DFT results

cubic Sc2O3 (space group #206), N substituting for O complexed with Mg substituting for Sc (NO–MgSc), defect charge +2, C1 point symmetry by r2SCAN meta-GGA -> bond length N-O (at the defect) 1.267 Å, mean distance from Mg to 4 O neighbours (for the defect's Mg) 2.010 Å, net spin moment 2 μB
HfZrO4 (space group Pc), N on O's site, polar orthorhombic phase, Hf and Zr in alternate (001) planes, charge +1, at a 3-fold site of O, C1 symmetry by r2SCAN meta-GGA -> bond length N-O (at the defect) 1.544 Å, net spin moment 0 μB
monoclinic HfO2, N in an interstitial position complexed with Sn substituting for Hf (N_i–Sn_Hf), defect charge +1, C1 point symmetry by r2SCAN meta-GGA -> bond length N-O (the shortest at the defect) 1.452 Å, net spin moment 0 μB
bixbyite In2O3 (space group Ia-3), interstitial N, charge +1, C1 symmetry by PBEsol at r2SCAN's lattice -> bond length N-O (at the defect) 1.255 Å
sapphire (Al2O3), N substituting for O (NO), defect charge +2, C1 point symmetry by HSE06 at r2SCAN's lattice -> bond length N-O (at the defect) 1.436 Å
α-quartz SiO2, N substituting for O complexed with Mg substituting for Si (NO–MgSi), defect charge +1, C1 point symmetry by HSE06 at r2SCAN's lattice -> bond length N-O (at the defect) 1.242 Å